First-principles data

With hybrid DFT (HSE06), we obtain for half-Heusler ZrNiSn (F-43m) a calculated band gap E_g of 0.58 eV. Measurements on it find a band gap of 0.66 eV (half-Heusler, single crystal, ARPES).
Calculations on thiospinel FeSc₂S₄ with DFT (r2SCAN) yield an enthalpy of formation of -1.70 eV per atom.
With hybrid DFT (HSE06), we obtain for KPdF₃ (Pnma, No. 62) a maximum magnetic moment on an individual atom of 1.39 Bohr magnetons and a μ_0M_s of 0.00 T.
Calculations on Li₆TaNbO₈ (P2, No. 3) with DFT (r2SCAN) yield an average volume per atom of 9.3 Å³ per atom.